First-principles data

## CuAu-ordered Ga0.5Al0.5N (P-4m2, no. 115), (001) plane strained biaxially by +2.4%, remaining dimensions unchanged
PBE results
mean electron effective mass: 0.23 m_e

## rhombohedral BiNaSe2 (R-3m, no. 166)
PBEsol results
mean electron effective mass: 0.16 m_e

## NaLi2Bi (Fm-3m), on the lattice of NaLi2Sb
LDA results
mean electron effective mass: 0.25 m_e

## zinc oxide (ZnO)
PBE results
mean electron effective mass: 0.13 m_e
experiment: electron mass 0.24 m_e (wurtzite)

## GeSiC2 (P-6m2), -1% uniaxial strain along [1-100]
r2SCAN+D3(BJ) results
mean electron effective mass: 0.46 m_e

## tetragonal AlB2N3 (I-4m2, no. 119), (001) plane strained biaxially by +1.6%, remaining dimensions unchanged
MS2 results
mean electron effective mass: 0.38 m_e

## NaCl-type strontium sulfide
optB86b-vdW results
mean electron effective mass: 0.41 m_e

## orthorhombic ordered Mg0.5Zn0.5S0.5Se0.5 (Pmm2, no. 25), under biaxial strain of +0.8% in the (010) plane
PW91 results
mean electron effective mass: 0.17 m_e

## zinc-blende CdTe (F-43m), +1.2% biaxial strain in the (001) plane
PW91 results
mean electron effective mass: 0.06 m_e
experiment: unstrained CdTe (F-43m): electron mass 0.11 m_e (density-of-states)

## rocksalt lithium iodide
LDA results
mean electron effective mass: 0.57 m_e

## tetragonal HgTe3Zn2 (I-4m2, no. 119)
PBEsol results
mean electron effective mass: 0.04 m_e

## aluminum arsenide (AlAs), under biaxial strain of +0.8% in the (111) plane
PBE+D3 results
mean electron effective mass: 0.33 m_e
experiment: unstrained AlAs (F-43m): electron mass 0.71 m_e (low temperature)